(101)-oriented α-cristobalite SiO2 with a single-silanol surface concentration of 4.9 × 10¹⁴ cm⁻², O atom (in C13H17HfO4; bonded to 2 O) of the adsorbed product of the step O-Hf(MeCp)2(OMe)* + O3 → O-Hf(MeCp)(OMe)(MeCpO3)* (earlier: Hf(MeCp)2Me(OMe) binds at O-H and loses Me as CH4), adsorption density 0.61 nm⁻² by PBEsol ΔSCF on r²SCAN+rVV10 geometries (remark: not checked against measurements; the product may have lower forms; less sure, as electrons probably drifted into a level that the hole pulls down) -> core-level O 1s binding-energy shift (relative to O bonded to 2 O in gaseous O3) -7.10 eV
bare (0001)-oriented Ru, band of the torsion of CH3 bonded to Ru and Si (2 modes per cell) at the reacting site before the step Cl* + SiMe3* → SiMe3Cl (earlier: SiMe3Cl dissociates at its bond to Cl), 1.0 nm² supercell by rev-vdW-DF2 (remark: not checked against measurements) -> IR intensity per cell from the dynamic dipole normal to the surface 5.8 km/mol
Si(111) covered by 1 ML H (one per top Si atom), etch step (*Si)SiH2(OH) + HF(g) → *SiH + SiH2F(OH)(g) (HF breaking the last Si-Si back bond), surface unit cell of 1.15 nm² by r²SCAN+rVV10 (remark: not checked against measurements) -> energy of adsorption before the reaction step (negative if bound) -0.43 eV, overall reaction energy, separated reactants to separated products -1.30 eV, reaction energy with products still adsorbed, relative to the separated reactants -1.48 eV, E_des of the gaseous product 0.18 eV
aminated m-HfO2(001) surface with bridging NH2 and bridging OH coverages of 3.8 and 3.8 nm⁻², respectively, surface Hf atom (bonded to 5 O and N, and to O of the adsorbate; 1.2 Å below the adsorbate-free surface's top heavy atom) beside the adsorbed product of the step N-H* + MoO2Cl2 → N-MoO2Cl* + HCl, adsorption density 0.95 nm⁻² by r²SCAN+rVV10 (remark: the surface is metastable, as it has a lower form; the product may have lower forms) -> shortest Hf–O bond length 1.97 Å, maximum bond distance r_max(Hf–O) 2.24 Å, d_Hf-N 2.19 Å, surface–adsorbate Hf–O bond length 2.21 Å
amorphous oxide with a metal composition of In:Ga:Zn = 2:1:3, O atom (bonded to 2 In, 1 Ga and 1 Zn at 1.94 to 2.24 Å), melt-quench model no. 2, without defects by r²SCAN with semicore states (remark: such values missed their lab check; a learned potential made the glass) -> C_Q (e²qQ/h) of ¹⁷O 2.61 MHz
a-HfO2 on a-SiO2, O atom (bonded to 3 Hf at 2.02 to 2.08 Å; 1.3 Å into the amorphous HfO2 from the interface) in a stack by PBEsol ΔSCF on HSE06 geometries (remark: atoms' shifts narrowly missed their lab check; one small model of the interface) -> O 1s core-electron binding energy shift (ΔCEBE), with the a-HfO2 interior average set to zero 0.02 eV, O 1s binding energy shift without final-state screening, measured from the average line inside the amorphous HfO2 -0.16 eV, final-state contribution to the O 1s core-level shift relative to the mean line inside the amorphous HfO2 0.18 eV
amorphous InGaZnO4 (cooled at 270 K/ps), O atom (bonded to 2 Ga and 1 Zn; 2.75 Å from the defect) at interstitial H (charge +1; as a hydroxyl; nearest metals Ga at 2.3 Å, Ga at 2.7 Å, Zn at 2.7 Å, In at 2.8 Å and Zn at 3.0 Å) by HSE06 on r²SCAN geometries (remark: such values missed their lab check; a learned potential made the glass) -> C_Q (e²qQ/h) of ¹⁷O 3.84 MHz
gaseous SeH(OtBu) by PBE0-D3(BJ) -> r(Se-H) between the central atom and the ligand 1.476 Å, r(Se-O) between the central atom and the ligand 1.793 Å, partial charge on the central Se from IAO population analysis 0.26 e, net Bader charge on the Se center 0.58 e
amorphous Al2O3 with 7.2 OH per nm², reaction [C2H5O]* + Ru(tmm)(CO)3 → [C2H5O]Ru(tmm)(CO)2* + CO (Ru(tmm)(CO)3 = tricarbonyl(trimethylenemethane)ruthenium) at a full inhibitor layer of ethanol (bound by EtOH + OH* → C2H5O* + H2O; 5.4 per nm²), 1.11 nm² cell by HSE06-D3(BJ)//r²SCAN+rVV10 (remark: not checked against measurements; one patch of a glass that a learned potential made; the slab has a lower form) -> transition-state energy relative to the separated reactants 1.62 eV, surface reaction barrier starting from the adsorbed state 2.16 eV, ΔE, separated reactants → adsorbed products 1.57 eV, overall reaction energy, separated reactants to separated products 1.59 eV
substitutional Mo at the Co site 4.1 Å below the Al/Co-terminated CoAl(110) surface by rev-vdW-DF2 -> vertical position of Mo above the clean surface's outermost atoms -4.07 Å, off-site displacement of Mo 0.07 Å, nearest-neighbor Mo–Al distance 2.53 Å, nearest-neighbor Mo–Co distance 2.83 Å, net charge on molybdenum (Bader partitioning) -1.95 e, maximum relaxation distance of any host atom 0.15 Å
an O vacancy with added 2 Cl near the interface of amorphous SiO2 on amorphous InGaZnO4 (model 2), 0.5 Å into the amorphous InGaZnO4 from interface 1 by HISS (remark: one site in one model; includes a wider rearrangement of the stack; not checked against measurements) -> E_b relative to 2 free Cl atoms (positive if bound), at fixed charge q = 0 6.72 eV, passivation energy gain relative to 2 free Cl atoms (positive = bound), for the Fermi level at E_C in a-InGaZnO4 6.72 eV
wet-etch step in which HCl in water breaks the Si-O bond of the SiO2 cluster model SiF3-OSiH3, 3 additional explicit water molecules, 1 M preassociated etchant, associative pathway by B3LYP-D4/C-PCM (remark: this method missed its lab check) -> Gibbs energy change at 25 °C on going from the structure at the foot of the ωB97M-V barrier to the one at its top 86.0 kJ mol⁻¹